{"compound": "PdSn4", "space_group": "Ccce", "system": "r²SCAN geometry, c < a < b setting", "method": "GGA-PBEsol", "v_F (Fermi-surface average) [×10⁵ m/s]": 8.00}
{"compound": "hexagonal ZrPt3", "system": "DFT-r2SCAN optimised crystal structure", "method": "r2SCAN + SOC", "v_F (Fermi-surface average) [×10⁵ m/s]": 5.12}
{"compound": "Li7Ge2", "space_group": "Cmmm", "system": "r²SCAN geometry, c < a < b setting", "method": "LAK", "v_F (Fermi-surface average) [×10⁵ m/s]": 6.30}
{"compound": "ScNi4Sn", "space_group": "F-43m", "system": "DFT-r2SCAN optimised crystal structure", "method": "r²SCAN", "v_F (Fermi-surface average) [×10⁵ m/s]": 2.80}
{"compound": "Hf3P2", "space_group": "Pnma", "system": "r2SCAN-relaxed structure, b < c < a", "method": "GGA-PBEsol", "v_F (Fermi-surface average) [×10⁵ m/s]": 3.26}
{"compound": "Y3Pt2Ga9", "space_group": "Immm", "system": "r2SCAN structure, axes a < b < c", "method": "LAK", "v_F (Fermi-surface average) [×10⁵ m/s]": 6.94}
{"compound": "In3Te4", "space_group": "R-3m", "system": "r2SCAN structure", "method": "HSE", "remark": "without dispersion, so weakly bound layers or chains may lie too far apart", "v_F (Fermi-surface average) [×10⁵ m/s]": 9.14}
{"compound": "Nb2Se", "space_group": "C2/m", "system": "r2SCAN-relaxed structure, b < c < a", "method": "HSE", "v_F (Fermi-surface average) [×10⁵ m/s]": 3.64}
{"compound": "Sb", "space_group": "Pm-3m", "system": "DFT-r2SCAN optimised crystal structure", "method": "LAK", "remark": "without dispersion, so weakly bound layers or chains may lie too far apart; the lattice has imaginary phonons at 295 K in one or more functionals", "v_F (Fermi-surface average) [×10⁵ m/s]": 16.9}
{"compound": "antiperovskite La3AlN", "system": "DFT-r2SCAN optimised crystal structure", "method": "LAK", "remark": "without dispersion, so weakly bound layers or chains may lie too far apart", "v_F (Fermi-surface average) [×10⁵ m/s]": 4.97}
{"compound": "Pd2Sb", "space_group": "Cmc2_1", "system": "relaxed using the r2SCAN functional, a the shortest axis and b the longest", "method": "GGA-PBEsol", "v_F (Fermi-surface average) [×10⁵ m/s]": 5.35}
{"compound": "MgCu2-type SrAl2", "space_group": "Fd-3m", "system": "r2SCAN structure", "method": "r2SCAN + SOC", "v_F (Fermi-surface average) [×10⁵ m/s]": 7.75}